First-principles data

Crystal & Space group & Method & Result & experimental value \\
\hline
Ti2Mn2Pd3Bi & P4/nmm & r2SCAN & density 8.21 g cm⁻³; energy above the convex hull of competing phases 125 meV/atom; crystal binding energy relative to isolated atoms 4.15 eV atom⁻¹; Fermi-level density of states 0.53 per eV per atom & - \\
ordered CsIn$_{0.5}$Ga$_{0.5}$F$_{3}$ & R3 & r2SCAN & density 4.55 g cm⁻³; energy above the convex hull of competing phases 57 meV/atom; crystal binding energy relative to isolated atoms 3.96 eV atom⁻¹ & - \\
Fe$_{2}$SiN$_{3}$ & Cmc2$_{1}$ & r2SCAN & density 4.74 g cm⁻³; energy above the convex hull of competing phases 62 meV/atom; crystal binding energy relative to isolated atoms 5.25 eV atom⁻¹; Fermi-level density of states 0.23 per eV per atom & - \\
ordered Cd$_{0.2}$Zn$_{0.8}$Te & P3m1 & r²SCAN+rVV10 & density 5.73 g cm⁻³; energy above the convex hull of competing phases 18 meV/atom; crystal binding energy relative to isolated atoms 2.57 eV atom⁻¹ & - \\
IrRu$_{2}$W & P4/mmm & r2SCAN & density 16.91 g cm⁻³; energy above the convex hull of competing phases 63 meV/atom; crystal binding energy relative to isolated atoms 7.10 eV atom⁻¹; Fermi-level density of states 0.67 per eV per atom & - \\
CuIn3P2Te2 & P-4m2 & r²SCAN+rVV10 & density 5.46 g cm⁻³; energy above the convex hull of competing phases 12 meV/atom; crystal binding energy relative to isolated atoms 3.35 eV atom⁻¹ & - \\
Li2TeO4 & Pbcn & r²SCAN+rVV10 & density 4.81 g cm⁻³; energy above the convex hull of competing phases -39 meV/atom; crystal binding energy relative to isolated atoms 4.17 eV atom⁻¹ & Li2TeO4 (tetragonal, distorted inverse spinel, P4122): density 4.48 g/cm³ (measured density) \\
HfSc$_{2}$N$_{3}$ & P6$_{3}$/mmc & r2SCAN & density 7.52 g cm⁻³; energy above the convex hull of competing phases 73 meV/atom; crystal binding energy relative to isolated atoms 6.89 eV atom⁻¹; Fermi-level density of states 0.19 per eV per atom & - \\
HfCs$_{12}$SiTe$_{2}$F$_{16}$ & R$\bar{3}$m & r²SCAN+rVV10 & density 4.82 g cm⁻³; energy above the convex hull of competing phases 17 meV/atom; crystal binding energy relative to isolated atoms 4.26 eV atom⁻¹ & - \\
Al$_{3}$CuLi$_{2}$Ge$_{6}$N$_{12}$ & Pc & r2SCAN & density 4.88 g cm⁻³; energy above the convex hull of competing phases 21 meV/atom; crystal binding energy relative to isolated atoms 4.76 eV atom⁻¹ & - \\
FeYSb$_{2}$O$_{6}$ & P$\bar{3}$1c & r²SCAN+U & density 4.65 g cm⁻³; energy above the convex hull of competing phases 126 meV/atom & - \\
Sc$_{5}$B$_{8}$Bi$_{2}$ & P$\bar{6}$m2 & r²SCAN+rVV10 & density 5.92 g cm⁻³; energy above the convex hull of competing phases 84 meV/atom; crystal binding energy relative to isolated atoms 5.87 eV atom⁻¹; Fermi-level density of states 0.36 per eV per atom & - \\
Co$_{5}$O$_{10}$H$_{4}$ & Pnma & r²SCAN+U & density 5.33 g cm⁻³ & - \\
PdBi2 & I4/mmm & r²SCAN+rVV10 & density 11.79 g cm⁻³; energy above the convex hull of competing phases 49 meV/atom; crystal binding energy relative to isolated atoms 3.35 eV atom⁻¹; Fermi-level density of states 0.42 per eV per atom & density 11.87 g/cm³ (β, X-ray density) \\
NbSnBaRbO$_{6}$ & F$\bar{4}$3m & r2SCAN & density 6.45 g cm⁻³; crystal binding energy relative to isolated atoms 5.54 eV atom⁻¹ & - \\
Re7CN2 & P-6m2 & r2SCAN & density 18.15 g cm⁻³; energy above the convex hull of competing phases 61 meV/atom; crystal binding energy relative to isolated atoms 7.03 eV atom⁻¹; Fermi-level density of states 0.62 per eV per atom & - \\